Simulation summary

| formula | space group | method | remark | E_form [eV atom⁻¹] |
|---|---|---|---|---|
| Ta3MoAu2 | Amm2 | rSCAN | doubtful: it includes the strain energy of another functional's geometry | -0.07 |